Computed values

| Compound | Symmetry | Case | Theory | Remark | Formation energy [eV] |
|---|---|---|---|---|---|
| As2Ni2O8Sr | R-3, No. 148 | neutral v_{Ni} center, 52-atom supercell, referenced to the pure elements | r²SCAN+rVV10 | doubtful: it includes the strain energy of another functional's geometry | 4.26 |
| Au2BaGa2 | I4/mmm, No. 139 | neutral Ga_{Au} center, 25-atom supercell, referenced to the pure elements | MACE-MPA-0 (machine-learned potential) | - | 0.13 |
| NaP2S6Y | P-1, No. 2 | neutral v_{S} center (site 2 of 6), 40-atom supercell, referenced to the pure elements | LDA | doubtful: it includes the strain energy of another functional's geometry | 1.47 |
| InGaAl4Sb6 | Pm | neutral Ga-on-Sb antisite (site 4 of 6), 48-atom cell, from the pure elements | r2SCAN | doubtful | 2.14 |
| WPt6Ni | P4/mmm | neutral W vacancy, 32-atom cell, from the pure elements | r2SCAN | - | 1.16 |
| InIrO8Sc2 | Cmmm, No. 65 | neutral In_{Sc} center, 24-atom supercell, referenced to the pure elements | MACE-MPA-0 (machine-learned potential) | - | 5.12 |
| Mg5Sn2 | C2/c, No. 15 | neutral v_{Sn} center, 28-atom simulation cell, Mg-rich chemical potentials | PBEsol | - | 0.91 |
| Al4Ge2Mg2Rh | C2/m, No. 12 | neutral Rh_{i} center, 36-atom supercell, referenced to the pure elements | r2SCAN | - | -1.46 |
| NaY2AgSe4 | P2/m | neutral Na vacancy, 32-atom cell, from the pure elements | LDA | doubtful: it includes the strain energy of another functional's geometry | 2.96 |
| Cd3Hg4ZnS8 | Pm | neutral Cu interstitial, 32-atom cell, from the pure elements | SOGGA | doubtful: it includes the strain energy of another functional's geometry | 1.29 |
| CsI3V | P6_3/mmc, No. 194 | neutral Va_{I} center, 30-atom supercell, referenced to the pure elements | r2SCAN | not the ground state | 3.10 |
| In6P5As | C2 | neutral In vacancy (site 2 of 3), 36-atom cell, from the pure elements | rVV10 | doubtful: it includes the strain energy of another functional's geometry | 3.16 |
| ordered ZnS0.4Se0.2Te0.4 | I-4m2, No. 119 | neutral Se_{i} center, 30-atom supercell, referenced to the pure elements | PET-OMat-S (machine-learned potential) | - | 1.55 |
| Hf5N5Sc | P-1, No. 2 | neutral N_{i} center, 33-atom supercell, referenced to the pure elements | PBEsol | - | -3.66 |
| AuLa2Rh2 | P4/mbm, No. 127 | neutral La_{i} center, 30-atom supercell, referenced to the pure elements | HSE06 | doubtful: it includes the strain energy of another functional's geometry | 2.05 |
| AlPdTiZn | F-43m, No. 216 | neutral Pd_{Zn} center, 32-atom supercell, referenced to the pure elements | r²SCAN+SOC | - | -1.27 |
| Hf5MoSi4 | P4/m, No. 83 | neutral Mo_{i} center, 30-atom supercell, referenced to the pure elements | MS1 | doubtful: it includes the strain energy of another functional's geometry | 4.19 |
| Ag2Au2In | R3m, No. 160 | neutral v_{Ag} center (next to 9 Ag and 3 In), 35-atom supercell, referenced to the pure elements | r2SCAN | - | 0.61 |
| Se2Te3Y6 | C2/m, No. 12 | neutral v_{Y} center (next to 3 Se and 3 Te), 33-atom supercell, referenced to the pure elements | PBEsol | - | 1.40 |
| AsIn7Sb6 | I-4m2, No. 119 | neutral v_{In} center (site 2 of 4), 28-atom supercell, referenced to the pure elements | PET-OMAD-S (machine-learned potential) | - | 2.17 |
| SrLaIn | P63/mmc | neutral In-on-Sr antisite, 36-atom cell, from the pure elements | r²SCAN+rVV10 | - | -0.21 |
| Cr4ScW | F-43m, No. 216 | neutral v_{Cr} center, 24-atom supercell, referenced to the pure elements | r2SCAN | - | 3.05 |
| CoPd7 | Fm-3m, No. 225 | neutral v_{Pd} center (next to 12 Pd), 32-atom simulation cell, Pd-rich chemical potentials | PET-OMat-S (machine-learned potential) | - | 1.18 |
| wurtzite BP | - | neutral P_{i} center, 36-atom simulation cell, B-rich chemical potentials | PET-OMat-S (machine-learned potential) | - | 8.08 |